r2SCAN+rVV10 gives cation-anion co-doped m-ZrO₂ (P21/c), Al on 6.25% of cation sites, H on 3.12% of anion sites (stress-free, one quasi-random Zr30Al2O62H2 cell) an average Born effective charge of Al of 3.40 e, an average Born effective charge of Zr of 5.24 e, an average Born effective charge of O of -2.62 e and an average Born effective charge of H of -0.88 e.

HISS gives Ga on Sn's site in rutile SnO2 (P42/mnm) (net spin 2 μB at charge +1 and 1 μB at charge 0, in a metastable form at charge 0) (remark: such values missed their lab check) a Franck–Condon relaxation energy in charge state +1 after a vertical transition from charge state 0 of 1.44 eV, a Huang–Rhys factor in charge state +1, starting from the geometry of charge state 0 of 46, an energy of the effective phonon mode at charge +1, 1D configuration coordinate for the +1/0 transition of 27 meV, a Franck–Condon relaxation energy in charge state 0 after a vertical transition from charge state +1 of 1.50 eV, a Huang–Rhys factor in charge state 0, starting from the geometry of charge state +1 of 44 and an energy of the effective phonon mode at charge 0, 1D configuration coordinate for the +1/0 transition of 30 meV.

r²SCAN predicts that vacancy-mediated cobalt diffusion in niobium disilicide (P6₂22, No. 180) (on Si's site, paired with a vacancy of Si) (remark: not checked against measurements) has a solute–vacancy binding energy (positive = attractive) of 0.27 eV.

PBE0-D3(BJ) on r2SCAN+rVV10 geometries gives the reaction Ge-O + NH3 → Ge-NH2 + H-O of one molecule with one Ge-O bond in amorphous GeO₂ network (at one 1.76 Å bond picked as typical, with the attacked Ge bonded to O at 1.74, O at 1.75, O at 1.76 and O at 1.77 Å, and the leaving O to 2 Ge at an angle of 126° to the bond) (remark: a learned potential made the glass; the highest of 2 saddles; the attacked bond doesn't fully break; a higher saddle may lie on the way) a calculated Γ-point band gap of the cell at the transition state of 4.21 eV.

HSE06 on r2SCAN geometries predicts that an O atom (bonded to 3 Ga; 2.99 Å from the defect) (the lower in coupling of 2 such) at an O vacancy holding one H (charge +1; as H on metal; the missing O was bonded to 1 In and 2 Ga; nearest metals Ga at 2.0 Å, In at 2.1 Å, Ga at 3.0 Å, Ga at 3.1 Å and Ga at 3.6 Å) in non-crystalline In-Ga oxide of metal composition In:Ga = 1:5 (remark: such values missed their lab check; a learned potential made the glass) has a ¹⁷O quadrupole coupling constant (C_Q) of 5.25 MHz.

ωB97X-D3(BJ) predicts that the gas-phase protolysis Mo((CH3)3CN)2Cl2 + CH3OH → Mo((CH3)3CN)2(CH3O)Cl + HCl has an activation entropy at 298 K and 1 bar relative to the separated reactants on the singlet surface of -166.6 J/(mol K) and a zero-point energy correction to the activation enthalpy from separated reactants (singlet pathway) of -9.0 kJ mol⁻¹.

rev-vdW-DF2 gives Ru(dmbd)(CO)2 adsorbed on Al/Ru-terminated RuAl(110) (dmbd: 2,3-dimethylbutadiene) a maximum Ru–C bond distance in the adsorbate of 2.24 Å, a max. C-C bond length (adsorbate) of 1.50 Å and a maximum C–O bond distance in the adsorbate of 1.25 Å.

PBEsol gives randomly placed Y atoms on Al sites in Al3Y (P63/mmc) (6.2 per 100 lattice sites, or 8% of the Al sites) a calculated density of 3.82 g/cc and a volumetric strain with respect to the ideal crystal with an equal number of sites (error bar of at least 0.5 percentage points) of 5.1 %.

HSE06 (partly with r2SCAN force constants) + T-matrix gives the Bᵢ defect in indium gallium zinc oxide (R3m, No. 160) (ordered model, charge +3) (remark: not checked against measurements; the defect's scattering is probably a little low; a charged defect's resonance can depend on the cell's size; the real, disordered material conducts heat much less well) a lowest phonon scattering resonance frequency (sharp or broad) from phase-shift analysis of 2.1 THz.

rev-vdW-DF2 predicts that the band of the rock of NH2 bonded to Si (mixed with the wag of NH2 bonded to Hf and Si; the higher in wavenumber of 2 such; 2 modes per cell) at the reacting site after the step N-H* + HfBr4 → N-HfBr3* + HBr on NH₂/NH-terminated β-Si₃N₄(0001) (6.0 NH₂ nm⁻², 6.0 NH nm⁻²) (1.5 nm² cell) (remark: not checked against measurements; the product may have lower forms) has an integrated IR absorption intensity per cell, polarised along the surface normal of 3.4 km/mol.

HISS predicts that a nearest-neighbor Cd_{Ga}–Cd_{Ga} pair in wurtzite gallium nitride (net spin 3 μB at charge +1 and 2 μB at charge 0) (remark: the spin is unsure; such values missed their lab check) has a Franck–Condon relaxation energy in charge state +1 after a vertical transition from charge state 0 of 0.45 eV, a Huang–Rhys factor in charge state +1, starting from the geometry of charge state 0 of 12, an energy of the effective phonon mode at charge +1, 1D configuration coordinate for the +1/0 transition of 29 meV, a Franck–Condon relaxation energy in charge state 0 after a vertical transition from charge state +1 of 0.60 eV, a Huang–Rhys factor in charge state 0, starting from the geometry of charge state +1 of 14 and an energy of the effective phonon mode at charge 0, 1D configuration coordinate for the +1/0 transition of 35 meV.

PBEsol on HSE06 geometries gives a nearest-neighbor La_{Zr}–Ta_{Zr} pair in monoclinic zirconia (P2₁/c, No. 14) (charge -1, spin 1/2, about C1 symmetry, nucleus: O with 1 Ta at 2.14 Å and 3 Zr at 2.17 to 2.26 Å, 2.14 Å from the atom with the most spin) an a_iso(¹⁷O) of 1.38 MHz, a uniaxial hyperfine constant b of the oxygen-17 nucleus (A∥ = a + 2b) of -3.05 MHz, a ¹⁷O quadrupolar coupling constant CQ of -1.04 MHz and a Voronoi spin population of the atom of 0.033 electrons.